crystal & symmetry & measured & method & bulk modulus B [GPa] \\
\hline
Ni2MgGe & Fm-3m & - & DFT-PBE & 120 \\
cubic PtCd2 & Fm-3m & - & DFT-PBE & 81 \\
hexagonal Nb4ZnPbC2 & P-6m2 & - & MACE-MPA-0 (machine-learned potential) & 138 \\
orthorhombic RuNiSi2 & Pmn21 & - & PET-OMat-S (machine-learned potential) & 190 \\
rhombohedral ordered ZnSe0.5Te0.5 & R3m & - & PET-OMat-S+D3(BJ) (machine-learned potential) & 53 \\
rhombohedral In2Ga5As7 & R3m & - & GFN1-xTB (tight binding) & 58 \\
cubic HfNi4Sn & F-43m & - & PET-OMat-S (machine-learned potential) & 163 \\
K2Be2AsP & P-6m2 & - & PET-OMAD-S (machine-learned potential) & 43 \\
tetragonal Sc2Ag2Sn & P4/mbm & - & PET-OMat-S (machine-learned potential) & 78 \\
Janus SnSSe & P3m1 & - & SevenNet-l3i5+D3(BJ) (machine-learned potential) & 32 \\
monoclinic Sr2ZrSnO6 & C2/m & - & rigid-ion Morse (force field) & 156 \\
Sc5N4P & C2/m & - & PET-OMAD-S (machine-learned potential) & 148 \\
cubic Mn & Fm-3m & Mn (I-43m): bulk modulus = 118 GPa (293 K) & PET-OMAD-S (machine-learned potential) & 277 \\
Cd6ZnSTe6 & Cm & - & PET-OMat-S+D3(BJ) (machine-learned potential) & 42 \\
wurtzite InAs & P63mc & InAs (F-43m): bulk modulus = 58.4 GPa & DFT-PBEsol & 57 \\
tetragonal BeTeO4 & I-4 & - & DFT (r2SCAN) & 24 \\